Computed values

Compound & Space group & System & Theory & Remark & ²⁹Si Fermi contact term [MHz] & A$_{dip}$(²⁹Si) (A∥ = A$_{iso}$ + 2A_dip) [MHz] \\
\hline
diamond cubic Si & Fd-3m & Al on Si's site next to interstitial Fe, charge +1, spin 2, about Cs symmetry, nucleus: Si with 4 Si at 2.34 to 2.36 Å, 4.81 Å from the atom with the most spin, mean of 2 alike & PBEsol on HSE06 geometries & the isotropic part lacks core polarization & -1.97 & -1.24 \\